First-principles data

ZrNbAl6 (No. 38) | DFT-PBEsol | formation energy -0.37 eV/atom
Sc4SiS4 (Cc) | DFT-PBEsol | formation energy -1.48 eV/atom
MnFe2Ni5 (Cmmm) | PET-OMat-S (machine-learned potential) | formation energy -0.05 eV/atom
Cs4CdZnSi2 (No. 12) | DFT-r2SCAN | formation energy -0.08 eV/atom